First-principles data

Compound & Symmetry & Method & Result \\
\hline
triclinic C$_{14}$H$_{20}$N$_2$O$_3$S & P$\bar{1}$ & r²SCAN+rVV10 & mean C Bader volume 9.4 Å^3; mean H Bader volume 6.4 Å^3; mean O Bader volume 17.7 Å^3; mean N Bader volume 13.0 Å^3; mean S Bader volume 5.6 Å^3 \\
Pt2NbAl & P4/mmm & r2SCAN meta-GGA & computed E$_{gap}$ with SO coupling 0.00 eV \\
monoclinic HfTiPd$_2$Sn$_2$ & Pm & r2SCAN meta-GGA & m$_e$* 0.81 m_e \\
C13H13N5O6 & P-1 & r²SCAN+rVV10 & mean C Bader volume 9.5 Å^3; mean H Bader volume 5.0 Å^3; mean O Bader volume 16.3 Å^3; mean N Bader volume 10.4 Å^3 \\
C9H13ClN2O2 & P-1 & r²SCAN+rVV10 & G-modulus 4.0 GPa; tensile modulus 10.7 GPa; Poisson's coefficient ν 0.35; theoretical density 1.43 g cm⁻³; bulk modulus (K) 11.4 GPa; elastic anisotropy (universal index) 8.0 \\
monoclinic Ba$_4$SrBi$_3$O$_{12}$ & C2/m & r2SCAN meta-GGA & CIE 1976 lightness 51; CIE a* 2; b* (CIELAB color) 13; C*$_{ab}$ 13 \\
tetragonal Ni$_8$Sb & I4/mmm & r2SCAN meta-GGA & antimony electric field gradient (V$_{zz}$) -0.66 ×10²¹ V/m²; electric field gradient asymmetry η at the antimony nucleus 0.00; magnitude of the Sb quadrupole coupling constant 8.65 MHz; highest Sb NQR frequency 2.60 MHz \\
triclinic Cu$_2$Mg(PO$_4$)$_2$ & P1 & r2SCAN meta-GGA & logarithmic derivative of the magnetic moment with respect to volume 0.08; bulk modulus (K) 83.1 GPa \\